We ran DFT-PBEsol on MoRuNi (space group C2/m) and found that its formation energy is 0.07 eV/atom.
We ran MACE-MPA-0 (machine-learned potential) on ordered Ba₀.₅Sr₀.₅Rh₂Ge₂ (space group C2/m) and found that its formation energy is -0.77 eV/atom.
We ran DFT-PBE on Ga4AlSb5 (space group Imm2) and found that its formation energy is -0.17 eV/atom.
When akimotoite (magnesium metasilicate) (space group R3̄) is calculated with DFT-PBEsol (remark: doubtful: it includes the strain energy of another functional's geometry), the formation energy is -2.84 eV/atom. Experiment gives MgSiO3 (R-3) a formation enthalpy of -1486.6 kJ/mol (ilmenite, 298 K).